DFT results

formula, symmetry, theory, shear modulus [GPa], Young's modulus [GPa]
Ga₂Ge₂O₇, "P1̄, triclinic", r²SCAN, 105, 271
VPt₈, "I4/mmm, tetragonal", r²SCAN, 89, 240
Ga2SiS2, R3m, r2SCAN+D4, 25, 61
Cs₂LiPO₄, "Pnma, orthorhombic", r²SCAN, 15, 40
Ni₂SiP₃, "P2₁, monoclinic", r²SCAN, 49, 133
Cs₂Sn₂WN₄, "R3̄, rhombohedral", r2SCAN+rVV10, 14, 36
Mo₁₆Co₁₅Ga₁₆, "I4̄3m, cubic", r²SCAN, 92, 238
GdFeSb17As5S36, P1, r2SCAN+rVV10, 15, 37